Calculated properties

According to LAK on r²SCAN geometries, tungsten-doped α-Ga2O3, R-3c, with W substituting for 1.56% of the Ga atoms (6.5×10²⁰ /cm³) (periodic dopants in the neutral charge state, lattice vectors of the r2SCAN-relaxed undoped host, spin-orbit effects omitted) (remark: not checked against measurements) has a theoretical mean energy of the majority-spin W d level in the gap relative to the VBM of 3.58 eV, a theoretical bottom of the majority-spin W d level in the gap, above the valence band edge of 3.54 eV, a theoretical top of the majority-spin W d level in the gap above the valence band edge of 3.66 eV, an occupation of the majority-spin W d level in the band gap of 100 % and a percentage of the majority-spin W d level in the gap residing on W of 79 %.